{"formula": "(010)-oriented monoclinic Zr2NiGe2 surface", "sg": "#12", "case": "7.9 Å thick", "xc": "r2SCAN+rVV10", "surface energy σ [J/m2]": 2.4}
{"formula": "hexagonal Mg14InBi", "sg": "#187", "case": "neutral magnesium vacancy (V_{Mg}) (next to 2 In and 10 Mg), 48-atom host supercell", "xc": "r2SCAN+SOC", "remark": "doubtful", "near-Fermi-level density of states (DOS, window half-width ≈ 0.4 eV) [states/eV per atom]": 0.370}
{"formula": "(10-10)-oriented hexagonal TaIrAl surface", "sg": "#189", "case": "19.3 Å thick", "xc": "r²SCAN", "surface energy σ [J/m2]": 2.7}
{"formula": "MoIr3", "sg": "P63/mmc", "xc": "TASK", "near-Fermi-level density of states (DOS, window half-width ≈ 0.4 eV) [states/eV per atom]": 0.565}
{"formula": "cubic ZrFeNi4", "sg": "#216", "xc": "WC", "total magnetic moment per atom [μ_B/atom]": 0.6}
{"formula": "tetragonal Nb8Mn", "sg": "#139", "xc": "r2SCAN-L", "near-Fermi-level density of states (DOS, window half-width ≈ 0.2 eV) [states/eV per atom]": 1.206}
{"formula": "cubic InGa6AlN8", "sg": "#216", "case": "neutral nitrogen interstitial (N_{i}), 32-atom supercell, referenced to the pure elements", "xc": "PBEsol", "formation enthalpy [eV]": 4.1}
{"formula": "Be2Zn3Se5", "sg": "R3m", "case": "(11-20) surface, 3.8 Å film", "xc": "HSE06", "surface energy σ [J/m2]": 0.3}
{"formula": "rhombohedral K2OsRuO6", "sg": "#166", "xc": "PET-OMat-S (machine-learned potential)", "C44 [GPa]": 86.40, "frequency of the highest optical mode at Γ in the computed cell [cm-1]": 648.2, "VRH Poisson's ratio": 0.266, "isotropic aggregate VP [km/s]": 6.471, "polycrystalline shear wave velocity [km/s]": 3.654, "Debye temperature from elastic constants [K]": 526.7}
{"formula": "tetragonal Ti4Pd", "sg": "#139", "xc": "r²SCAN", "a-axis lattice constant [Å]": 3.087, "c-axis length [Å]": 17.29}
{"formula": "(110)-oriented cubic Fr2Se surface", "sg": "#225", "case": "14.9 Å thick", "xc": "HSEsol", "electron affinity [eV]": 1.7}
{"formula": "(100)-oriented tetragonal SrPt2GaAl surface", "sg": "#119", "case": "4.2 Å thick", "xc": "TM", "WF [eV]": 3.4}
{"formula": "Mg3Zr2", "sg": "R-3m", "case": "Nb substituting for Zr, 1 in 14", "xc": "TM", "remark": "doubtful: it includes the strain energy of another functional's geometry", "substitution energy E_sub [eV]": 0.6}
{"formula": "(100)-oriented monoclinic H2V2O5 surface", "sg": "#12", "case": "17.9 Å thick", "xc": "GAM", "remark": "doubtful: it includes the strain energy of another functional's geometry", "surface energy σ [J/m2]": 0.1}
{"formula": "La2Sc", "case": "(110) slab, ~10 Å thick, outermost La replaced by Y", "xc": "r²SCAN", "near-Fermi-level density of states (DOS, window half-width ≈ 0.2 eV) [states/eV per atom]": 2.008}
{"formula": "KAsH", "sg": "P1", "xc": "PET-MAD-S 1.6 (machine-learned potential)", "cell volume per atom [Å3/atom]": 28}